Simulation summary

Compound; Functional; Remark; Common logarithm of the desorption rate coefficient k_des in s⁻¹ at 200 °C; Common logarithm of the desorption rate coefficient k_des in s⁻¹ at 300 °C; Common logarithm of the desorption rate coefficient k_des in s⁻¹ at 400 °C
CH3CHCH2 on Mo(110); detailed balance with unit sticking on RPBE//rev-vdW-DF2; the same calculation in rev-vdW-DF2 missed its lab check on binding energies; 10.0; 11.3; 12.2